At the HSE06 level, a B substitutional on Ge (site 3 of 10) in tin germanide Sn2Ge5 (Cm, #8) (substituted fraction x = 1/30) shows a ΔE_sub of 0.98 eV.
At the PET-OMat-S (machine-learned potential) level, a neutral N vacancy (site 2 of 5) in Ga7AlN5P3 (Pm) (32-atom cell, from the pure elements) shows a defect formation enthalpy ΔHf of 1.50 eV.
At the PBEsol level, Zn4SiGe3O12 (P-1) shows a K0 of 227 GPa.
According to r2SCAN, V3AsN (Cmcm, #63) has an E_f of -0.86 eV atom⁻¹.
According to LDA, a Co substitutional on Sn in NaCl-type SnSe (6.25% Co-doped) has a max. atomic spin moment ms of 2.022 μB.
At the r2SCAN level, the (110) facet of nickel silicide NiSi (P4/mmm, #123) (9.2-Å-thick slab) shows an average nearest-neighbor distance of 2.406 Å, a height difference between the highest and lowest nuclei in the film of 7.444 Å and a minimum interatomic distance of 2.349 Å.
According to r2SCAN+D3(BJ)+SOC, the Sr-Ca-Ir-Pd compound Sr2Ca3IrPd (P-1, #2) has an electronic DOS in a window of about ±0.4 eV centered on the Fermi energy of 0.472 states/eV per atom.
At the HSE06 level, a neutral Au-on-Ag antisite in AuAgCuIn3 (C2/m) (36-atom cell, from the pure elements) (remark: doubtful: it includes the strain energy of another functional's geometry) shows a defect formation enthalpy ΔHf of -0.33 eV.